DFT results

tetragonal Zr4NiZn in No. 97 | r2SCAN | phonon-limited resistivity at 300 K along the best direction in r2SCAN 94.94 μΩ cm